Simulation summary

[LAK on r2SCAN geometries] amorphous InGaZnO4, O atom (bonded to 2 Ga and 2 Zn; 4.00 Å from the defect) at an O vacancy holding one H (charge -1; as H on metal; the missing O was bonded to 2 In, 1 Ga and 1 Zn; nearest metals Zn at 1.6 Å, Ga at 2.2 Å, In at 2.4 Å, Ga at 3.1 Å and In at 3.3 Å) (remark: such values missed their lab check; a learned potential made the glass; metals trap two of the electrons, and in HSE06 such forms are almost never as stable as charge +1): ¹⁷O NMR quadrupolar coupling parameter C_Q = -1.68 MHz